Simulation summary

Q: What does r2SCAN molecular dynamics give for the recoil ejection of O from the surface of fluorinated rutile GeO2(110), with 5.6 terminal F and 5.6 bridging F per nm² (momentum imparted along the outward normal to O lying 1.85 Å below the uppermost atom and held to the surface by 3 O-Ge bonds, 1.07 nm² surface cell at 0 K) (remark: not checked against measurements)?
A: The estimated outward kinetic energy of the ejected O atom after a recoil of 11.26 eV is 0.71 eV.

Task: estimate the r2SCAN molecular dynamics result for the recoil ejection of O from the surface of bare rutile TiO2(110) (kick 50° from the outward normal at a random open azimuth to the O atom, which has 2 O-Ti bonds to the surface and is outermost, 1.15 nm² cell at 0 K) (remark: not checked against measurements).
Answer: estimated outward kinetic energy of the ejected O atom after a recoil of 11.1 eV 0.14 eV, estimated outward kinetic energy of the ejected O atom after a recoil of 13.25 eV 1.00 eV and estimated outward kinetic energy of the ejected O atom after a recoil of 18.27 eV 3.08 eV